DFT results

Ir4Pt5 (space group I4/mmm, #139) | r2SCAN | unit cell dimension a 8.286 Å | c-axis lattice parameter 3.889 Å
Zr3Pt2AuAl3 (space group P31m, #157), neutral Au on the Al site (Au_Al), supercell size: 54 atoms | r2SCAN | mean radial displacement of the defect's first coordination shell (positive outward) 0.163 Å | max. displacement of host atoms 0.182 Å
Y3Pt2Ni, film with its surfaces parallel to the (110) planes, roughly 12 Å in thickness, a {110} face of the cubic parent, outermost platinum substituted with iridium | SG4 | D(E) averaged from about 0.2 eV below to about 0.2 eV above E_F 0.668 states/eV per atom
In7GaTe2Se6 (space group P3m1, #156), neutral In-site vacancy (V_In) (site 6 of 7), supercell size: 48 atoms | DD-RSH-CAM (remark: doubtful: the step to a band edge, which was taken from another method's bands, may not hold here) | calculated electronic gap between occupied and empty levels 0.000 eV
Sc9In3N2 (space group P-3m1, #164), Bi incorporated on the In sublattice (Bi_In) (site 2 of 2), 1 out of 6 | HSE12s | D(E) averaged from about 0.4 eV below to about 0.4 eV above E_F 0.725 states/eV per atom
Zr4C2SbS (space group P-6m2, #187) | PBEsol (remark: without LO-TO splitting) | highest Γ-point phonon frequency 572 cm-1
Rb2CdSbH (space group P21/m, #11), (010) surface, thickness t = 7.1 Å | vdW-DF2 (remark: doubtful: it includes the strain energy of another functional's geometry) | surface energy 0.32 J m-2
BaSrAl4 (space group F-43m), La substituting for Sr, 1 in 4 | r2SCAN+SOC | substitution energy -0.79 eV
Cu2MoCl6 (space group R3, #146), freestanding sheet, 2 monolayers | r2SCAN | D(E) averaged from about 0.2 eV below to about 0.2 eV above E_F 0.560 states/eV per atom | spin polarization around the Fermi energy 99.99 % | maximum local spin moment 1.814 μB
InSbTe2 (space group R-3m, #166), (10-10) surface, thickness t = 5.1 Å | PBEsol | surface energy 0.33 J m-2
TiPt2S2Se4 (space group P-3m1, #164), neutral Pt on the Ti site (Pt_Ti), 36-atom cell, chemical potentials of the pure elements | r2SCAN+D3(BJ) | E_form 3.78 eV
Al4SnGeTe2 (space group I-4, #82) | BEEF-vdW | orientationally averaged effective hole mass (harmonic average) 0.178 m_e | energy relative to the composition-weighted average of Al2GeTe and Al2SnTe in their I-42d forms 6.630 meV/atom